crystal  space group  theory  isotropic Eliashberg Tc [K]
Sc2Hf3N4  P-3m1  isotropic Eliashberg theory in r2SCAN  1.1